DFT results

| Crystal | Space group | Method | Formation energy per atom [eV/atom] |
|---|---|---|---|
| Pd₂Au₃In₃ | No. 189 | DFT-r2SCAN | -0.36 |
| Ag₃In₂ | No. 164 | DFT (LDA) | -0.01 |